Calculated properties

We ran GGA-PBE on Cs2K2Ag2SbBi [Pm] and found that its mean distance from K to its 15 nearest neighbours is 4.152 Å and its mean distance from Cs to its 15 nearest neighbours is 4.138 Å.